Simulation summary

With HSE06, we obtain for PdHf2Ge2(100) surface (space group #127) (slab thickness = 6.5 Å) (remark: doubtful: it includes the strain energy of another functional's geometry) a surface energy of 1.86 J m⁻².
With PET-MAD-S 1.6 (machine-learned potential), we obtain for the (110) surface of Na2AgCl3 (space group I4/mmm) (11.1 Å film) a surface energy of 0.20 J m⁻².